Within DFT-r2SCAN, the (100) MgCuAs surface (P4/nmm) (top layer half a plane of MgCuAs, then MgCuAs) is found to have a mean of the two principal surface stresses (tension positive) of 0.3 N/m.
The (10-11) surface of BaMg2P2 (P-3m1) (ending in Mg over P) was studied in r2SCAN+rVV10, where its mean of the two principal surface stresses (tension positive) equals 0.5 N/m.
Within DFT-r2SCAN, the (111) surface of Ca2TiO4 (Fddd) (ending in Ca over O) is found to have a mean of the two principal surface stresses (tension positive) of 0.1 N/m.
Within DFT-r2SCAN, the (10-10) hafnium metal surface (P6_3/mmc) (top layer half a plane of Hf, then Hf) is found to have a mean of the two principal surface stresses (tension positive) of 1.7 N/m.